## MgZnSe2 (P-4m2), substitutional vanadium impurity at the Zn site, ordered alloy, under the most favorable growth conditions for the defect, Δμ_V = -1.16 eV and Δμ_Zn = -0.67 eV relative to the elemental phases
r2SCAN+rVV10 with HSE06 band edges results
remark: an unsure finite-size correction; not checked against measurements
defect formation energy at the valence band maximum (q = +3): 0.02 eV

## rhombohedral YOF, substitutional Se impurity at the O site, using elemental reference phases for the atomic chemical potentials
HSE06 hybrid DFT results
remark: an unsure finite-size correction; not checked against measurements
defect formation energy at the valence band maximum (q = +6): -5.08 eV

## MgZn7Se8 (F-43m), substitutional Ru impurity at the Mg site, ordered alloy, under the most favorable growth conditions for the defect, Δμ_Ru = 0 eV and Δμ_Mg = -2.16 eV relative to the elemental phases
r2SCAN with HSE06 band edges results
remark: not checked against measurements
defect formation energy at the valence band maximum (q = +3): 0.86 eV
defect formation energy at the valence band maximum (q = +2): 0.45 eV
defect formation energy at the valence band maximum (q = +1): 1.10 eV
defect formation energy at the valence band maximum (q = 0): 2.31 eV
defect formation energy at the valence band maximum (q = -1): 4.22 eV
ΔHf (EF = E_VBM + Eg/2): 2.31 eV

## Al4Sb3As (P-43m), substitutional Co impurity at the Al site, ordered alloy, under the most favorable growth conditions for the defect, Δμ_Co = -0.6 eV and Δμ_Al = -0.47 eV relative to the elemental phases
r2SCAN+rVV10 with HSE06 band edges results
remark: not converged with the cell's size; not checked against measurements
defect formation energy at the valence band maximum (q = 0): 2.28 eV

## B4C (Cm), interstitial Ag, in the growth that favours it most, with chemical potentials relative to the elements of 0 eV for Ag
r2SCAN with HSE06 band edges results
remark: a lower state may be missing; the guest may have taken a host atom's site; not checked against measurements
defect formation energy at the valence band maximum (q = -2): 14.57 eV
defect formation energy at the valence band maximum (q = -3): 17.92 eV

## HfZrO4 (P-1), substitutional Co impurity at the Hf site, ordered alloy, under the most favorable growth conditions for the defect, Δμ_Co = -1.77 eV and Δμ_Hf = -9.21 eV relative to the elemental phases
r2SCAN with HSE06 band edges results
remark: not checked against measurements
defect formation energy at the valence band maximum (q = +1): 1.86 eV
defect formation energy at the valence band maximum (q = 0): 2.73 eV
defect formation energy at the valence band maximum (q = -1): 4.12 eV
defect formation energy at the valence band maximum (q = -2): 6.49 eV
defect formation energy at the valence band maximum (q = -3): 11.72 eV
ΔHf (EF = E_VBM + Eg/2): 1.11 eV

## macedonite (PbTiO3), substitutional Se impurity at the O site, at the 1b Wyckoff position, CN = 1 (Ti), d_avg = 1.76 Å, growth conditions most favourable for incorporation, Δμ(Se) = -0.06 eV, Δμ(O) = -1.41 eV, zero = pure element
r2SCAN with HSE06 band edges results
remark: not checked against measurements
defect formation energy at the valence band maximum (q = +4): 0.72 eV
defect formation energy at the valence band maximum (q = +3): 1.18 eV
defect formation energy at the valence band maximum (q = +2): 1.49 eV
defect formation energy at the valence band maximum (q = +1): 1.98 eV
defect formation energy at the valence band maximum (q = 0): 2.68 eV
ΔHf (EF = E_VBM + Eg/2): 2.68 eV

## luzonite Ga3AlAs4, substitutional F impurity at the As site, ordered alloy, under the most favorable growth conditions for the defect, Δμ_F = -5.05 eV and Δμ_As = -0.9 eV relative to the elemental phases
r2SCAN with HSE06 band edges results
remark: the defect may not keep this charge in a larger cell; an unsure finite-size correction; not checked against measurements
defect formation energy at the valence band maximum (q = -3): 8.11 eV